Calculated properties

Within r2SCAN meta-GGA, a (100)-oriented Ti₄IrAg surface [P4/mmm] (top layer Ti₂Ag, then Ti₂Ir) is found to have a work function of 3.69 eV.
a (211)-oriented La₃Pt₃Bi₄ surface [I4̄3d] (top layer La, then Bi) was studied in r2SCAN+rVV10, where its work function equals 3.78 eV.
Within r2SCAN meta-GGA, a (101̄1)-oriented Sr₂Rh₃Ir surface [R3̄m] (top layer half a plane of Rh, then Sr) is found to have a work function of 2.34 eV.
Within r2SCAN meta-GGA, a (211)-oriented filled skutterudite LaRu₄P₁₂ surface (top layer P, then P, P and Ru₂P₂) is found to have a work function of 4.81 eV.